Calculated properties

Compound	Case	Functional	Remark	Energy required to remove the H atom to a free neutral atom at fixed defect charge 0 [eV]	Energy required to remove the H atom to a free neutral atom at fixed defect charge -1 [eV]	Binding energy relative to an isolated H atom with the Fermi level at the conduction band minimum of 4H-SiC (positive = bound) [eV]
N on C's site with added H near the interface of nitrided SiO2 on the polar faces of 4H-SiC	1.4 Å into the 4H-SiC from interface 1, the Si face, (0001), of 4H-SiC against nitrided SiO2	r²SCAN	one site in one model; not checked against measurements	2.26	2.05	1.99